Calculated properties

PBE run on MnHg2Ga2 intermetallic [#69], -3.6% biaxial strain in the (001) plane (remark: not the ground state) finished: density of states N(E) averaged over approximately E_F ± 0.2 eV = 0.492 states/eV per atom, spin polarisation in the vicinity of the Fermi level = -86.78 %, maximum spin magnetic moment on a single atom = 1.253 μ_B
SCAN run on lithium iron silver oxide LiFe2AgO6 [#155] (remark: doubtful) finished: density of states N(E) averaged over approximately E_F ± 0.2 eV = 0.366 states/eV per atom, spin polarisation in the vicinity of the Fermi level = -95.66 %
PBEsol run on BaLaTi2O6 [Fm-3m], on the lattice of BaLaFe2O6 finished: density of states N(E) averaged over approximately E_F ± 0.2 eV = 0.216 states/eV per atom
optB88-vdW run on palladium platinum selenide PdPtSe2 [#160], on the lattice of PdPtTe2 finished: density of states N(E) averaged over approximately E_F ± 0.2 eV = 0.706 states/eV per atom, mean Fermi velocity ⟨v_F⟩ = 4.537 10⁵ m/s
PBEsol run on silver tantalum phosphide AgTaP2 [#166], at 2.5 GPa (remark: doubtful: the k-mesh, or the interpolation on it, may be too coarse) finished: density of states N(E) averaged over approximately E_F ± 0.2 eV = 0.347 states/eV per atom
PBEsol run on CSi9 [R3m] finished: density of states N(E) averaged over approximately E_F ± 0.2 eV = 0.060 states/eV per atom
r2SCAN run on tantalum iridium silicide TaIrSi2 [#31], +3% biaxial strain in the (001) plane finished: density of states N(E) averaged over approximately E_F ± 0.2 eV = 0.410 states/eV per atom
vdW-DF2 run on Mo1 Re1 S2 Te2 [#156], -1.6% uniaxial strain along [0001] finished: density of states N(E) averaged over approximately E_F ± 0.2 eV = 0.456 states/eV per atom